Computed values

LDA predicts that zinc blende BeS (F-43m) has an electron effective mass of 0.36 m_e.